Calculations on a neutral O-site vacancy in MgZnSnO₄ (magnesium zinc tin oxide) (P4₁22) (in the oxygen-rich limit) with DFT-r2SCAN yield an E_form of 4.8 eV.
With RPBE, we obtain for the (011) facet of Er₆CoTe₂ (erbium cobalt telluride) (Amm2) an Ead of N using RPBE of -2.85 eV.
With learned potential, on a structure that it relaxed and DFT didn't, we obtain for the intermetallic Sr₂Pt₂Al (110) surface (C2/c) an E_ads(H) from an ML potential on its own relaxed geometry without DFT relaxation of -0.84 eV.
Calculations on chalcopyrite MgSiAs2 (I-42d) with HSE06 with spin-orbit coupling where it matters, at 300 K yield a valence-band DOS effective mass md* from HSE06 of 0.35 m₀.